Computed values

Si (001) (2×1 phase, H-capped elsewhere), band of the rock of SiH2 bonded to Cl and Ge (one mode per cell) at the reacting site after the step SiH2Cl2(g) → SiH2Cl* + Cl* (at neighbouring atoms of two dimers in one row (bare Ge and bare Ge)), supercell cross-section 2.4 nm²; DFT (PBEsol) (remark: not checked against measurements; the product may have lower forms; rough, from few k-points); integrated IR absorption intensity per cell, summed over both in-plane polarisations 0.5 km/mol
α-cristobalite SiO$_2$(101) surface with 4.9 single silanol groups per nm², band of the torsion of CH3 bonded to N (3 modes per cell) at the reacting site after the step O-H* + HfCp(NMe2)3 → O-Hf(C5H5)(NMe2)2* + HNMe2, supercell cross-section 1.6 nm²; rev-vdW-DF2 (remark: not checked against measurements; the product may have lower forms; less sure, as it couples to atoms that were held); IR band intensity per simulation cell (electric field along the surface normal) 8.6 km/mol